{"compound": "trigonal Li₂BeSbH", "space_group": "P3m1", "method": "HSE06", "calculated Eg^dir [eV]": 2.80, "density ρ [g/cm³]": 2.98, "energy above the convex hull of competing phases [meV per atom]": 95}